At the r2SCAN+SOC level, NbZrGe$_{2}$Sb$_{2}$ (space group P4mm) shows a calculated band gap of 0.00 eV.
According to PBEsol+D3(BJ), AlSiO$_{3}$ (space group P-31m) has a calculated band gap of 3.91 eV.
At the DFT-HSE06 level, TiAg$_{2}$MgS$_{4}$ (space group I-4) shows a calculated band gap of 2.38 eV.
At the RS-DDH level, AlB$_{2}$N$_{3}$ (space group I-4m2) shows a calculated band gap of 5.00 eV.
According to r2SCAN+rVV10, Ge$_{2}$SSe$_{2}$Te (space group P3m1) (cell parameters taken from Pt$_{2}$SSe$_{2}$Te) has a calculated band gap of 0.00 eV.
At the r2SCAN+SOC level, Zn$_{2}$BeCdS$_{4}$ (space group R3m) shows a calculated band gap of 2.29 eV.
According to WC, ordered Ge$_{0.2}$Si$_{0.8}$C (space group I-4) has a calculated band gap of 1.37 eV.
At the DFT-PBEsol level, FeCrV$_{2}$ (space group C2) shows a calculated band gap of 0.00 eV.
At the r2SCAN+SOC level, Ga$_{3}$Cu$_{2}$Sc (space group P6/mmm) shows a calculated band gap of 0.00 eV.
According to DFT-HSE06, Zn$_{3}$TeS$_{2}$ (space group I2$_{1}$2$_{1}$2$_{1}$) (ε$_{biax}$ = +3% in the (001) plane) has a calculated band gap of 1.69 eV.
According to DFT-HSE06, Ga$_{3}$BNSb$_{3}$ (space group Amm2) (cell parameters taken from Ga$_{3}$BNAs$_{3}$) has a calculated band gap of 0.00 eV.
At the DFT-PBEsol level, In$_{5}$P$_{2}$N$_{2}$Sb (space group Cm) shows a calculated band gap of 0.00 eV.
At the DSH+SOC level, HgAgNaGeSSe$_{3}$ (space group P1) (+2% (010) biaxial strain, out-of-plane dimension fixed) shows a calculated band gap of 1.43 eV.
At the optB88-vdW level, PdPtSe$_{4}$ (space group P2$_{1}$/c) (+4.5% (001) biaxial strain, out-of-plane dimension fixed) shows a calculated band gap of 0.00 eV.
According to DFT-HSE06, Pb$_{3}$Au$_{6}$Nb$_{2}$Ta (space group Cmmm) (cell parameters taken from TaNb$_{2}$Au$_{6}$Ga$_{3}$) has a calculated band gap of 0.00 eV.
At the r2SCAN+D3(BJ)+SOC level, Ca3PIBr2 (space group P4/mmm) shows a calculated band gap of 1.70 eV.
At the SCAN level, ZnCaP (space group C2/m) shows a calculated band gap of 0.99 eV.
At the M06-2X level, AlBP$_{2}$ (space group Pmc2$_{1}$) shows a calculated band gap of 3.26 eV.
At the LAK level, ordered TaW$_{0.5}$Mo$_{1.5}$ (space group P4/mmm) shows a calculated band gap of 0.00 eV.
At the PBEsol0 level, CuAcTeO$_{6}$ (space group P312) shows a calculated band gap of 3.20 eV.
According to MVS, InWN3 (space group R3c) has a calculated band gap of 2.14 eV.
At the DFT-r2SCAN level, silica (space group Cc) (ε$_{biax}$ = +0.8% in the (010) plane) shows a calculated band gap of 6.31 eV. When unstrained SiO2 (amorphous, fused silica) is measured, the band gap is 9.0 eV (298 K).
At the DFT-HSE06 level, NaTe (space group C2/m) shows a calculated band gap of 1.20 eV.
At the r2SCAN+rVV10 level, Zn$_{5}$HgSe$_{6}$ (space group P3m1) (cell parameters taken from HgZn$_{5}$S$_{6}$) shows a calculated band gap of 1.16 eV.
According to DFT-r2SCAN, NbTa$_{2}$Si (space group Ama2) (ε$_{biax}$ = -0.5% in the (010) plane) has a calculated band gap of 0.00 eV.
According to DFT-r2SCAN, CdSr$_{2}$AsSb (space group Cmc2$_{1}$) (+1.5% (010) biaxial strain, out-of-plane dimension fixed) has a calculated band gap of 0.71 eV.
According to DFT-PBEsol, V$_{2}$InLuO$_{8}$ (space group I-4m2) has a calculated band gap of 2.59 eV.
At the DFT-r2SCAN level, yttrium oxyselenide (space group P-3m1) (under uniaxial strain of -1% in the [11-20] direction) shows a calculated band gap of 2.52 eV.
At the HISS+SOC level, GaTe (space group Cm) shows a calculated band gap of 0.77 eV. Experiment gives GaTe (layered, C2/m) a band gap of 1.66 eV (300 K).
According to DFT-PBEsol, Ac$_{4}$SeS$_{3}$Cl$_{4}$ (space group P-43m) has a calculated band gap of 3.37 eV.
At the HISS level, MoV (space group P4/nmm) (2/2 superlattice) shows a calculated band gap of 0.00 eV.
At the DFT-HSE06 level, Ag2ZnSiSe3S (space group Pmn21) shows a calculated band gap of 2.00 eV.